DFT results

Crystal & Symmetry & Case & Theory & Remark & Defect formation enthalpy ΔH$_{f}$ [eV] \\
\hline
monoclinic Pt$_{2}$Cu$_{3}$ & Pm & neutral copper on the platinum site ($\mathrm{Cu_{Pt}}$) (site 1 of 4), 30-atom cell, Cu-rich & vdW-DF-cx & doubtful: it includes the strain energy of another functional's geometry & -0.13 \\